According to rev-vdW-DF2, HCHO* → HCO* + H* on EtCp-precovered Ir(111) (1.9 EtCp/nm²) (surface cell area 1.61 nm²) (remark: this method missed its lab check on clean surfaces' barriers; any barrier to entering the layer is left out; the saddle is mainly another motion than the bond's breaking) has a transition-state level on the energy profile, with the gas-phase reactant as zero of -0.88 eV.
According to RPBE//rev-vdW-DF2, the reaction Si2H6* → SiH3SiH2* + H* on Ru(10-15) precovered with 8.9 O per nm² (1.35 nm² cell) (remark: the search may have missed a lower arrangement of the layer; the barrier may be too low, as DFT didn't follow the whole path; the top lies below the separated reactants or products) has a transition-state level on the energy profile, with the gas-phase reactant as zero of -0.09 eV.
According to RPBE//rev-vdW-DF2, HCHO(ads) → HCO(ads) + H(ads) on Rh(111) with 1.3 nm⁻² of preadsorbed hexafluoroacetylacetonate (1.57 nm² cell, hfac: hexafluoroacetylacetonate) (remark: any barrier to entering the layer is left out) has a transition-state level on the energy profile, with the gas-phase reactant as zero of -0.19 eV.
According to optB88-vdW//rev-vdW-DF2, the reaction MoHCp(CO)3* → MoH(CO)3* + (Cp)* on Mo(110) precovered with 11.4 O per nm² (surface cell area 1.75 nm²) (remark: the same calculation in rev-vdW-DF2 missed its lab check on clean surfaces' barriers; the layer has a lower arrangement that the search missed; the barrier may be far too high, as the path may not begin at the reactant's lowest pose; the layer rearranges into a higher form than its reference, and a lower one may exist; DFT didn't follow the whole path) has a transition-state level on the energy profile, with the gas-phase reactant as zero of 1.29 eV.